With r2SCAN, we obtain for the Na<sub>2</sub>SrGe(311) surface (No. 225) (remark: perhaps lowered by a distortion) a γ<sub>surf</sub> of 0.3 J m⁻². Calculations on the Bi<sub>8</sub>Ni<sub>12</sub>O<sub>37</sub>(110) surface (No. 195) with r2SCAN yield a γ<sub>surf</sub> of 0.8 J m⁻². Calculations on the (100) surface of Mn2TiTcO6 (Pc) with r2SCAN+U (remark: may be polar) yield a γ<sub>surf</sub> of 1.5 J m⁻². Calculations on the Cr<sub>2</sub>Mn(12-31) surface (No. 164) with r2SCAN+rVV10 yield a γ<sub>surf</sub> of 2.3 J m⁻². Calculations on the InSn<sub>2</sub>Sb(001) surface (No. 59) with r2SCAN+rVV10 yield a γ<sub>surf</sub> of 0.6 J m⁻². Calculations on the (101) surface of Bi2B6O9 (C2) with r2SCAN+rVV10 (remark: may be polar) yield a γ<sub>surf</sub> of 0.8 J m⁻². With r2SCAN, we obtain for the Mn<sub>3</sub>Fe<sub>4</sub>Pd(010) surface (No. 69) a γ<sub>surf</sub> of 1.8 J m⁻². Calculations on the Ag<sub>3</sub>Sn<sub>2</sub>Ge<sub>3</sub>P<sub>6</sub>(321) surface (No. 217) with r2SCAN (remark: may be polar) yield a γ<sub>surf</sub> of 0.8 J m⁻². With r2SCAN, we obtain for the zirconium titanate(001) surface (No. 12) a γ<sub>surf</sub> of 0.6 J m⁻². Calculations on the SnGeS<sub>3</sub>(100) surface (No. 62) with r2SCAN+rVV10 yield a γ<sub>surf</sub> of 0.3 J m⁻². Calculations on the (110) surface of ReO2 (Pbcn) with r2SCAN+rVV10 yield a γ<sub>surf</sub> of 2.0 J m⁻². Calculations on the (201) surface of Be2BCN (Pmmn) with r2SCAN yield a γ<sub>surf</sub> of 0.7 J m⁻².